{"formula": "pristine aluminum (111) substrate", "case": "Si atom (bonded to 4 O) of intact adsorbed Si(OEt)4, coverage 0.91 per nm²", "xc": "r2SCAN+rVV10", "shortest bond length Si-O [Å]": 1.61, "longest bond length Si-O [Å]": 1.66, "height above the adsorbate-free surface's top heavy atom [Å]": 3.5}
{"formula": "amorphous SiO2 surface with F at an areal density of 4.1 atoms/nm²", "case": "surface Si atom (bonded to 3 O and F, and to N of the adsorbate; 0.9 Å below the adsorbate-free surface's top heavy atom) beside intact adsorbed Mo(NtBu)2(NMe2)2, coverage 0.69 per nm²", "xc": "r2SCAN+rVV10", "remark": "one small patch, and a learned potential made the glass; the surface is metastable, as it has a lower form", "shortest bond length Si-O [Å]": 1.66, "longest bond length Si-O [Å]": 1.75, "bond length Si-F [Å]": 1.67, "bond length Si-N (to the adsorbate) [Å]": 1.93}